First-principles data

1. CrB-type YGe (Cmcm), r2SCAN structure, axes c < a < b: GGA-PBEsol specific Sharvin conductance, (111) plane 0.502 ×10¹⁵ S/m²
2. CaCd2 (#74), r²SCAN geometry, a < b < c setting: r²SCAN + spin-orbit coupling specific Sharvin conductance, (001) plane 0.482 ×10¹⁵ S/m², specific Sharvin conductance, (100) plane 0.462 ×10¹⁵ S/m², specific Sharvin conductance, (010) plane 0.493 ×10¹⁵ S/m², specific Sharvin conductance, (110) plane 0.481 ×10¹⁵ S/m², specific Sharvin conductance, (101) plane 0.486 ×10¹⁵ S/m², specific Sharvin conductance, (011) plane 0.501 ×10¹⁵ S/m²
3. SrAg5 (#191): r²SCAN + spin-orbit coupling (remark: not checked against measurements) specific Sharvin conductance, (0001) plane 0.757 ×10¹⁵ S/m², specific Sharvin conductance, (10-10) plane 0.521 ×10¹⁵ S/m², specific Sharvin conductance, (11-20) plane 0.534 ×10¹⁵ S/m², specific Sharvin conductance, (10-11) plane 0.696 ×10¹⁵ S/m², ⟨G/A⟩ in the ballistic limit, averaged over all plane normals 0.626 ×10¹⁵ S/m²
4. YZnGa (#194), at the r2SCAN equilibrium geometry: LAK specific Sharvin conductance, (0001) plane 0.254 ×10¹⁵ S/m², specific Sharvin conductance, (10-10) plane 0.377 ×10¹⁵ S/m², specific Sharvin conductance, (11-20) plane 0.389 ×10¹⁵ S/m², specific Sharvin conductance, (10-11) plane 0.383 ×10¹⁵ S/m²
5. Hf2PdSb3 (#115), at the r2SCAN equilibrium geometry: LAK specific Sharvin conductance, (001) plane 0.171 ×10¹⁵ S/m², specific Sharvin conductance, (100) plane 0.467 ×10¹⁵ S/m², specific Sharvin conductance, (110) plane 0.412 ×10¹⁵ S/m², specific Sharvin conductance, (101) plane 0.437 ×10¹⁵ S/m², specific Sharvin conductance, (111) plane 0.400 ×10¹⁵ S/m²
6. LaRh3B2 (P6/mmm), r2SCAN structure: r²SCAN specific Sharvin conductance, (0001) plane 1.08 ×10¹⁵ S/m², specific Sharvin conductance, (10-10) plane 0.425 ×10¹⁵ S/m², specific Sharvin conductance, (11-20) plane 0.429 ×10¹⁵ S/m², specific Sharvin conductance, (10-11) plane 0.938 ×10¹⁵ S/m²
7. NbPdSi (#62), r2SCAN cell and atomic positions, with c > a > b: GGA-PBEsol specific Sharvin conductance, (111) plane 0.390 ×10¹⁵ S/m²
8. La2Zn3Ge6 (#63), after r2SCAN structural relaxation, unit cell with c < a < b: r²SCAN specific Sharvin conductance, (001) plane 0.199 ×10¹⁵ S/m², specific Sharvin conductance, (100) plane 0.198 ×10¹⁵ S/m², specific Sharvin conductance, (010) plane 0.0978 ×10¹⁵ S/m², specific Sharvin conductance, (110) plane 0.195 ×10¹⁵ S/m², specific Sharvin conductance, (101) plane 0.215 ×10¹⁵ S/m², specific Sharvin conductance, (011) plane 0.195 ×10¹⁵ S/m²
9. SrSn3 (#166), at the r2SCAN equilibrium geometry: HSE specific Sharvin conductance, (0001) plane 0.278 ×10¹⁵ S/m², specific Sharvin conductance, (10-10) plane 0.257 ×10¹⁵ S/m², specific Sharvin conductance, (11-20) plane 0.262 ×10¹⁵ S/m², specific Sharvin conductance, (10-11) plane 0.258 ×10¹⁵ S/m²
10. NiAs-type NiBi, at the r2SCAN equilibrium geometry: GGA-PBEsol specific Sharvin conductance, (0001) plane 0.784 ×10¹⁵ S/m², specific Sharvin conductance, (10-10) plane 0.882 ×10¹⁵ S/m², specific Sharvin conductance, (11-20) plane 0.903 ×10¹⁵ S/m², specific Sharvin conductance, (10-11) plane 0.843 ×10¹⁵ S/m²
11. B19 WIr (Pmma): LAK (remark: not checked against measurements) specific Sharvin conductance, (111) plane 0.989 ×10¹⁵ S/m², ⟨G/A⟩ in the ballistic limit, averaged over all plane normals 0.954 ×10¹⁵ S/m²
12. Mo3S3Br (R-3), r2SCAN structure: LAK specific Sharvin conductance, (0001) plane 0.186 ×10¹⁵ S/m², specific Sharvin conductance, (10-10) plane 0.202 ×10¹⁵ S/m², specific Sharvin conductance, (11-20) plane 0.205 ×10¹⁵ S/m², specific Sharvin conductance, (10-11) plane 0.200 ×10¹⁵ S/m²
13. BaIrIn4 (#51), structure optimized with r2SCAN, axes chosen so that a > c > b: r²SCAN specific Sharvin conductance, (001) plane 0.196 ×10¹⁵ S/m², specific Sharvin conductance, (100) plane 0.236 ×10¹⁵ S/m², specific Sharvin conductance, (010) plane 0.310 ×10¹⁵ S/m², specific Sharvin conductance, (110) plane 0.304 ×10¹⁵ S/m², specific Sharvin conductance, (101) plane 0.230 ×10¹⁵ S/m², specific Sharvin conductance, (011) plane 0.298 ×10¹⁵ S/m²
14. SrPtIn2 (#63), r2SCAN-relaxed structure, a < c < b: r²SCAN + spin-orbit coupling specific Sharvin conductance, (111) plane 0.380 ×10¹⁵ S/m²
15. Mg3Au (P63/mmc), r2SCAN structure: LAK specific Sharvin conductance, (0001) plane 0.422 ×10¹⁵ S/m², specific Sharvin conductance, (10-10) plane 0.545 ×10¹⁵ S/m², specific Sharvin conductance, (11-20) plane 0.531 ×10¹⁵ S/m², specific Sharvin conductance, (10-11) plane 0.541 ×10¹⁵ S/m²
16. PtGe2 (#58), after r2SCAN structural relaxation, unit cell with c < a < b: r²SCAN + spin-orbit coupling specific Sharvin conductance, (111) plane 0.390 ×10¹⁵ S/m²
17. MgRh6P4 (P-6m2), r2SCAN structure: r²SCAN + spin-orbit coupling specific Sharvin conductance, (0001) plane 0.290 ×10¹⁵ S/m², specific Sharvin conductance, (10-10) plane 0.300 ×10¹⁵ S/m², specific Sharvin conductance, (11-20) plane 0.303 ×10¹⁵ S/m², specific Sharvin conductance, (10-11) plane 0.304 ×10¹⁵ S/m²
18. NiBe (Pm-3m), r2SCAN structure: LAK (remark: the lattice has imaginary phonons at 295 K in one or more functionals) specific Sharvin conductance, (001) plane 0.910 ×10¹⁵ S/m², specific Sharvin conductance, (110) plane 0.847 ×10¹⁵ S/m², specific Sharvin conductance, (111) plane 0.862 ×10¹⁵ S/m²
19. CsCl-type HfOs, at the r2SCAN equilibrium geometry: r²SCAN + spin-orbit coupling specific Sharvin conductance, (001) plane 0.240 ×10¹⁵ S/m², specific Sharvin conductance, (110) plane 0.242 ×10¹⁵ S/m², specific Sharvin conductance, (111) plane 0.243 ×10¹⁵ S/m²
20. SrHg2 (Imma), r2SCAN structure, axes a < b < c: r²SCAN + spin-orbit coupling specific Sharvin conductance, (001) plane 0.341 ×10¹⁵ S/m², specific Sharvin conductance, (100) plane 0.351 ×10¹⁵ S/m², specific Sharvin conductance, (010) plane 0.357 ×10¹⁵ S/m², specific Sharvin conductance, (110) plane 0.389 ×10¹⁵ S/m², specific Sharvin conductance, (101) plane 0.357 ×10¹⁵ S/m², specific Sharvin conductance, (011) plane 0.388 ×10¹⁵ S/m²
21. tetragonal LaPt2Ge2, at the r2SCAN equilibrium geometry: GGA-PBEsol specific Sharvin conductance, (001) plane 0.263 ×10¹⁵ S/m², specific Sharvin conductance, (100) plane 0.683 ×10¹⁵ S/m², specific Sharvin conductance, (110) plane 0.674 ×10¹⁵ S/m², specific Sharvin conductance, (101) plane 0.635 ×10¹⁵ S/m², specific Sharvin conductance, (111) plane 0.647 ×10¹⁵ S/m²
22. B1 ScAs, at the r2SCAN equilibrium geometry: HSE specific Sharvin conductance, (001) plane 0.118 ×10¹⁵ S/m², specific Sharvin conductance, (110) plane 0.121 ×10¹⁵ S/m², specific Sharvin conductance, (111) plane 0.123 ×10¹⁵ S/m²
23. TaBe12 (I4/mmm), r2SCAN structure: HSE specific Sharvin conductance, (001) plane 0.586 ×10¹⁵ S/m², specific Sharvin conductance, (100) plane 0.392 ×10¹⁵ S/m², specific Sharvin conductance, (110) plane 0.412 ×10¹⁵ S/m², specific Sharvin conductance, (101) plane 0.544 ×10¹⁵ S/m², specific Sharvin conductance, (111) plane 0.519 ×10¹⁵ S/m²
24. CaCu2Ge2 (#139): LAK (remark: not checked against measurements) specific Sharvin conductance, (001) plane 0.676 ×10¹⁵ S/m², specific Sharvin conductance, (100) plane 0.541 ×10¹⁵ S/m², specific Sharvin conductance, (110) plane 0.541 ×10¹⁵ S/m², specific Sharvin conductance, (101) plane 0.571 ×10¹⁵ S/m², specific Sharvin conductance, (111) plane 0.555 ×10¹⁵ S/m², ⟨G/A⟩ in the ballistic limit, averaged over all plane normals 0.595 ×10¹⁵ S/m²